DFT results

Ag2CoO2S2Sr2 in I4/mmm / PBEsol / single-crystal elastic constant C13: 63.04 GPa / single-crystal elastic constant C33: 78.97 GPa / single-crystal elastic constant C44: 37.39 GPa / maximum atom-resolved spin moment: 1.914 Bohr magnetons / isotropic Poisson ratio (VRH): 0.308 / longitudinal sound speed in the polycrystalline material: 4.638 km s⁻¹
BiGe2NbO6 in R3 / rVV10 / single-crystal elastic constant C13: 24.86 GPa / single-crystal elastic constant C33: 25.68 GPa / single-crystal elastic constant C44: 12.57 GPa / isotropic Poisson ratio (VRH): 0.294
CdAg2TiS4 in I-4 / PBEsol / single-crystal elastic constant C13: 60.55 GPa / single-crystal elastic constant C33: 74.92 GPa / single-crystal elastic constant C44: 14.00 GPa / isotropic Poisson ratio (VRH): 0.416 / longitudinal sound speed in the polycrystalline material: 4.198 km s⁻¹ / speed of sound (shear waves, polycrystal): 1.592 km s⁻¹
AgHf2Ti in P4/mmm / PBEsol / single-crystal elastic constant C13: 108.2 GPa / single-crystal elastic constant C33: 158.8 GPa / single-crystal elastic constant C44: 76.72 GPa / isotropic Poisson ratio (VRH): 0.318 / longitudinal sound speed in the polycrystalline material: 4.097 km s⁻¹ / speed of sound (shear waves, polycrystal): 2.117 km s⁻¹
F6FeMn in R-3 / PBEsol (remark: not the ground state) / single-crystal elastic constant C13: 7.47 GPa / single-crystal elastic constant C33: 75.84 GPa / single-crystal elastic constant C44: 20.08 GPa / maximum atom-resolved spin moment: 3.630 Bohr magnetons / isotropic Poisson ratio (VRH): -0.069 / longitudinal sound speed in the polycrystalline material: 3.694 km s⁻¹
AuCuTa in P-6m2 / PBEsol / single-crystal elastic constant C13: 119.7 GPa / single-crystal elastic constant C33: 390.3 GPa / single-crystal elastic constant C44: 54.14 GPa / ħω_p (directional average): 4.898 eV / basal-plane Drude plasma energy ħω_p: 3.066 eV / ωp ∥ c: 7.292 eV
B7N2P4As in R3m / PBEsol / single-crystal elastic constant C13: 61.73 GPa / single-crystal elastic constant C33: 494.4 GPa / single-crystal elastic constant C44: 142.2 GPa / isotropic Poisson ratio (VRH): 0.217 / empirically estimated Vickers hardness: 19.61 GPa / longitudinal sound speed in the polycrystalline material: 10.13 km s⁻¹
LiVTe2 in P63/mmc / PBEsol / single-crystal elastic constant C13: 31.05 GPa / single-crystal elastic constant C33: 78.77 GPa / single-crystal elastic constant C44: 33.28 GPa / isotropic Poisson ratio (VRH): 0.232 / longitudinal sound speed in the polycrystalline material: 4.009 km s⁻¹ / speed of sound (shear waves, polycrystal): 2.369 km s⁻¹
ordered Sr0.5Ca0.5O in R-3m / vdW-DF-C09 / single-crystal elastic constant C13: 65.23 GPa / single-crystal elastic constant C33: 201.9 GPa / single-crystal elastic constant C44: 80.83 GPa / isotropic Poisson ratio (VRH): 0.226 / longitudinal sound speed in the polycrystalline material: 6.889 km s⁻¹ / speed of sound (shear waves, polycrystal): 4.098 km s⁻¹
Ta2W in I4/mmm / r²SCAN / single-crystal elastic constant C13: 185.1 GPa / single-crystal elastic constant C33: 332.9 GPa / single-crystal elastic constant C44: 52.16 GPa / isotropic Poisson ratio (VRH): 0.381 / longitudinal sound speed in the polycrystalline material: 4.237 km s⁻¹ / speed of sound (shear waves, polycrystal): 1.857 km s⁻¹
CdCs2K2P2 in R-3m / PBEsol / single-crystal elastic constant C13: 9.51 GPa / single-crystal elastic constant C33: 36.31 GPa / single-crystal elastic constant C44: 4.74 GPa / isotropic Poisson ratio (VRH): 0.312 / longitudinal sound speed in the polycrystalline material: 2.830 km s⁻¹ / speed of sound (shear waves, polycrystal): 1.478 km s⁻¹
AgFeNi5Pt in P4/mmm / PBEsol / single-crystal elastic constant C13: 183.3 GPa / single-crystal elastic constant C33: 250.7 GPa / single-crystal elastic constant C44: 115.6 GPa / maximum atom-resolved spin moment: 2.865 Bohr magnetons / isotropic Poisson ratio (VRH): 0.330 / longitudinal sound speed in the polycrystalline material: 5.308 km s⁻¹
AlGaY in P-6m2 / LDA (remark: doubtful: it relaxed to a cell whose proportions differ from the given one's by over 8%) / single-crystal elastic constant C13: 64.29 GPa / single-crystal elastic constant C33: 89.64 GPa / single-crystal elastic constant C44: 84.80 GPa / isotropic Poisson ratio (VRH): 0.209 / longitudinal sound speed in the polycrystalline material: 5.624 km s⁻¹ / speed of sound (shear waves, polycrystal): 3.413 km s⁻¹
MgS5Se3Zn7 in P3m1 / PBEsol / single-crystal elastic constant C13: 41.86 GPa / single-crystal elastic constant C33: 130.5 GPa / single-crystal elastic constant C44: 23.33 GPa / isotropic Poisson ratio (VRH): 0.318 / longitudinal sound speed in the polycrystalline material: 4.963 km s⁻¹ / speed of sound (shear waves, polycrystal): 2.566 km s⁻¹
SnSi5C6 in P3m1 / PBEsol / single-crystal elastic constant C13: 61.31 GPa / single-crystal elastic constant C33: 502.5 GPa / single-crystal elastic constant C44: 127.4 GPa / isotropic Poisson ratio (VRH): 0.193 / empirically estimated Vickers hardness: 23.54 GPa / longitudinal sound speed in the polycrystalline material: 10.01 km s⁻¹
Ge2Se8SiSn in P-4 / r²SCAN / single-crystal elastic constant C13: 19.87 GPa / single-crystal elastic constant C33: 36.35 GPa / single-crystal elastic constant C44: 21.43 GPa / isotropic Poisson ratio (VRH): 0.233 / longitudinal sound speed in the polycrystalline material: 2.852 km s⁻¹ / speed of sound (shear waves, polycrystal): 1.683 km s⁻¹
ordered Mg0.2Zn0.8Se in I-4 / LDA / single-crystal elastic constant C13: 62.47 GPa / single-crystal elastic constant C33: 91.96 GPa / single-crystal elastic constant C44: 33.23 GPa / isotropic Poisson ratio (VRH): 0.352 / longitudinal sound speed in the polycrystalline material: 4.526 km s⁻¹ / speed of sound (shear waves, polycrystal): 2.162 km s⁻¹
BaPdSb in P-6m2 / PBEsol / single-crystal elastic constant C13: 33.81 GPa / single-crystal elastic constant C33: 65.90 GPa / single-crystal elastic constant C44: 22.37 GPa / ħω_p (directional average): 4.126 eV / basal-plane Drude plasma energy ħω_p: 4.916 eV / ωp ∥ c: 1.653 eV
GePt2SnTi2 in R3m / PBEsol / single-crystal elastic constant C13: 108.5 GPa / single-crystal elastic constant C33: 260.5 GPa / single-crystal elastic constant C44: 56.66 GPa / isotropic Poisson ratio (VRH): 0.326 / longitudinal sound speed in the polycrystalline material: 4.867 km s⁻¹ / speed of sound (shear waves, polycrystal): 2.471 km s⁻¹
CdNaRbTe2 in I-4m2 / PBEsol / single-crystal elastic constant C13: 10.08 GPa / single-crystal elastic constant C33: 30.19 GPa / single-crystal elastic constant C44: 4.98 GPa / isotropic Poisson ratio (VRH): 0.303 / longitudinal sound speed in the polycrystalline material: 2.517 km s⁻¹ / speed of sound (shear waves, polycrystal): 1.337 km s⁻¹
P2TiW in P-3m1 / HSE06 / single-crystal elastic constant C13: 160.8 GPa / single-crystal elastic constant C33: 419.9 GPa / single-crystal elastic constant C44: 234.4 GPa / isotropic Poisson ratio (VRH): 0.218 / longitudinal sound speed in the polycrystalline material: 6.833 km s⁻¹ / speed of sound (shear waves, polycrystal): 4.101 km s⁻¹
Be2CdTe5Zn2 in I-4m2 / HSE06 / single-crystal elastic constant C13: 38.42 GPa / single-crystal elastic constant C33: 79.59 GPa / single-crystal elastic constant C44: 31.77 GPa / isotropic Poisson ratio (VRH): 0.278 / longitudinal sound speed in the polycrystalline material: 3.960 km s⁻¹ / speed of sound (shear waves, polycrystal): 2.195 km s⁻¹
MnNi3Ga2 in P-3m1 / PBEsol / single-crystal elastic constant C13: 97.43 GPa / single-crystal elastic constant C33: 332.1 GPa / single-crystal elastic constant C44: 47.47 GPa / maximum atom-resolved spin moment: 3.271 Bohr magnetons / isotropic Poisson ratio (VRH): 0.368 / longitudinal sound speed in the polycrystalline material: 5.301 km s⁻¹
Al2PdV in P4/mmm / PBEsol / single-crystal elastic constant C13: 141.0 GPa / single-crystal elastic constant C33: 184.5 GPa / single-crystal elastic constant C44: 105.7 GPa / ħω_p (directional average): 4.121 eV / basal-plane Drude plasma energy ħω_p: 4.029 eV / ωp ∥ c: 4.298 eV